Computed values

Within DFT-r2SCAN, polar o-Hf0.5Zr0.5O2 with 6.25% of the cations replaced by Cr and 1.56% of the O sites left vacant as compensation (σ = 0, Hf15Zr15Cr2O63 SQS (one configuration), monodomain, direction 1 = longest axis, direction 3 = +P defined from the fluorite structure) (remark: not checked against measurements) is found to have a d33 of -2.6 pm/V, a d31 of -3.4 pm/V, a d32 of -1.6 pm/V, a d15 of -3.9 pm/V, a d24 of 6.6 pm/V and a d33,f of a substrate-clamped film along the c axis of -4.04 pm/V.
wurtzite AlN doped with 4.17% Dy on the cation sites (zero pressure, one Al46Dy2N48 SQS, single-domain state) was studied in r2SCAN+rVV10 (remark: this method missed its lab check), where its d33 equals 5.9 pm/V, its d31 equals -2.4 pm/V, its d15 equals -3.0 pm/V and its d33,f of a substrate-clamped film along the c axis equals 4.36 pm/V.
Within DFT-r2SCAN, wurtzite ZnO with Na on 16.7% of the cation sites and Al on 16.7% of the cation sites (stress-free, one quasi-random Zn32Na8Al8O48 cell, single domain) (remark: the same calculation in r2SCAN+rVV10 missed its lab check) is found to have a d33 of 13.3 pm/V, a d31 of -6.1 pm/V, a d15 of -11.2 pm/V and a d33,f of a substrate-clamped film along the c axis of 6.80 pm/V.
wurtzite-structure AlN containing 12.5 at.% indium and 12.5 at.% yttrium relative to total cations (zero pressure, one Al36In6Y6N48 SQS, single-domain state) was studied in DFT-r2SCAN (remark: the same calculation in r2SCAN+rVV10 missed its lab check), where its d33 equals 8.5 pm/V, its d31 equals -3.7 pm/V, its d15 equals -4.2 pm/V and its d33,f of a substrate-clamped film along the c axis equals 5.66 pm/V.
polar o-HfO2 with 9.38% of the cations replaced by Ba and 4.69% of the O sites left vacant as compensation (σ = 0, Hf29Ba3O61 SQS (one configuration), monodomain, direction 1 = longest axis, direction 3 = +P defined from the fluorite structure) was studied in r2SCAN+rVV10 (remark: not checked against measurements; a more distorted form of the stress-free polar phase is lower), where its d33 equals -3.6 pm/V, its d31 equals -2.7 pm/V, its d32 equals -3.6 pm/V, its d15 equals -2.9 pm/V, its d24 equals 4.0 pm/V and its d33,f of a substrate-clamped film along the c axis equals -5.60 pm/V.
wurtzite-structure GaN containing 33.3 at.% calcium and 16.7 at.% tantalum relative to total cations (zero pressure, one Ga24Ca16Ta8N48 SQS, single-domain state) was studied in DFT-PBEsol (remark: the same calculation in r2SCAN+rVV10 missed its lab check; uncertain, as one strain is very soft; functionals disagree widely), where its d33 equals 23.5 pm/V.
wurtzite GaN with Sr on 4.17% of the cation sites and Hf on 4.17% of the cation sites (stress-free, one quasi-random Ga44Sr2Hf2N48 cell, single domain) was studied in DFT (LDA) (remark: the same calculation in r2SCAN+rVV10 missed its lab check), where its d33 equals 4.2 pm/V, its d31 equals -2.0 pm/V, its d15 equals -3.9 pm/V and its d33,f of a substrate-clamped film along the c axis equals 2.92 pm/V.
Within DFT (LDA), wurtzite GaN doped with Ca on 6.25% of cation sites and charge-compensated by vacancies on 2.08% of the N sites (zero pressure, one Ga45Ca3N47 SQS, single-domain state) (remark: the same calculation in r2SCAN+rVV10 missed its lab check) is found to have a d33 of 4.5 pm/V, a d31 of -2.0 pm/V, a d15 of -4.0 pm/V and a d33,f of a substrate-clamped film along the c axis of 3.31 pm/V.
Within DFT-r2SCAN, wurtzite AlN with Ti on 8.33% of the cation sites and C on 8.33% of the anion sites (zero pressure, one Al44Ti4C4N44 SQS, single-domain state) (remark: the same calculation in r2SCAN+rVV10 missed its lab check) is found to have a d33 of 7.0 pm/V, a d31 of -2.6 pm/V, a d15 of -2.0 pm/V and a d33,f of a substrate-clamped film along the c axis of 5.17 pm/V.
Within r2SCAN+rVV10, wurtzite GaN with Ca on 33.3% of the cation sites and Nb on 16.7% of the cation sites (stress-free, one quasi-random Ga24Ca16Nb8N48 cell, single domain) (remark: this method missed its lab check; uncertain, as one strain is very soft; functionals disagree widely) is found to have a d33 of 24.5 pm/V.
polar orthorhombic (Pca21) HfO2 with Ti on 25% of the cation sites (stress-free, one quasi-random Hf24Ti8O64 cell, single domain, axis 1 the long one and 3 along the polarization as counted from fluorite) was studied in DFT-PBEsol (remark: not checked against measurements), where its d33 equals -2.1 pm/V, its d31 equals -12.7 pm/V, its d32 equals -2.7 pm/V, its d15 equals -12.1 pm/V, its d24 equals 10.6 pm/V and its d33,f of a substrate-clamped film along the c axis equals -5.14 pm/V.
the polar Pca2₁ phase of HfO2 with 3.12 cat.% Ba and 6.25 cat.% Nb (σ = 0, Hf29Nb2BaO64 SQS (one configuration), monodomain, direction 1 = longest axis, direction 3 = +P defined from the fluorite structure) was studied in DFT (LDA) (remark: not checked against measurements), where its d33 equals -3.0 pm/V, its d31 equals -2.2 pm/V, its d32 equals -1.8 pm/V, its d15 equals -1.5 pm/V, its d24 equals 9.0 pm/V and its d33,f of a substrate-clamped film along the c axis equals -4.36 pm/V.